Computed values

## NbGe2 (P6222)
r²SCAN, with independent particles results
extinction coefficient k of the film at 365 nm: 3.06
n_film(365 nm): 3.34

## CoSiSe (P21/c)
r²SCAN+rVV10 with the gap of HSE06, with independent particles results
extinction coefficient k of the film at 365 nm: 2.27
n_film(365 nm): 4.45

## Ta3NbMo2C2N4 (Pm)
r²SCAN, with independent particles results
extinction coefficient k of the film at 365 nm: 2.07
n_film(365 nm): 3.11

## ordered Sn1.75Si0.25O (P-4)
r²SCAN, with independent particles results
extinction coefficient k of the film at 365 nm: 2.33
n_film(365 nm): 2.73

## Hf4Ru7As6 (P21/m)
r²SCAN, with independent particles results
extinction coefficient k of the film at 365 nm: 2.58
n_film(365 nm): 3.05

## Hf2Rh3IrZn2 (Pn-3m)
r²SCAN, with independent particles results
extinction coefficient k of the film at 365 nm: 2.07
n_film(365 nm): 3.14

## TaPt2 (Immm)
r²SCAN, with independent particles results
extinction coefficient k of the film at 365 nm: 3.09
n_film(365 nm): 3.68

## ordered Hg0.5Cd0.5AsP (C2)
r²SCAN+rVV10 with the gap of HSE06, with independent particles results
extinction coefficient k of the film at 365 nm: 2.66
n_film(365 nm): 3.83